Simulation summary

[GGA-PBEsol] Au₃Ag₃Fr₂S₄ (P1̄, triclinic) (remark: doubtful: the cell and its end members may not have kept one structure): energy relative to the composition-weighted average of FrAg₃S₂ and FrAu₃S₂ in their P3̄m1 forms = -10.50 meV/atom